| compound | symmetry | case | method | remark | isotropic ¹¹⁹Sn hyperfine coupling a [MHz] | axial ¹¹⁹Sn hyperfine coupling b (A∥ = a + 2b) [MHz] |
|---|---|---|---|---|---|---|
| rutile SnO2 | P42/mnm | F on O's site next to Ga on Sn's site, charge +1, spin 1/2, about Cs symmetry, nucleus: Sn with 6 O at 2.05 to 2.09 Å, 4.86 Å from the atom with the most spin, mean of 2 alike | PBEsol on HSE06 geometries | the isotropic part lacks core polarization | 21.1 | -0.17 |